DFT results

crystal	space group	theory	optical absorption per unit volume of a small spherical particle in water between 400 and 700 nm [μm²/μm³]	optical absorption per unit volume of a small spherical particle in water between 700 and 1350 nm [μm²/μm³]
Hf6TaIn5	Cmmm	r²SCAN	13	5.4
Sc2VIr5B2	P4/mbm	r²SCAN	8.7	2.7
LaYScMg	F-43m	r²SCAN	17	5.2
CaRuRhSi2	I-4m2	r²SCAN	18	6.6